amorphous InGaZnO4 (a-InGaZnO4), O atom (bonded to 1 Ga and 2 Zn at 1.79 to 2.05 Å), defect-free, melt-quenched sample 3 | HSE06 on r2SCAN geometries (remark: such values missed their lab check; a learned potential made the glass; the sign means little, as η is near 1) | ¹⁷O NMR quadrupolar coupling parameter C_Q: 4.56 MHz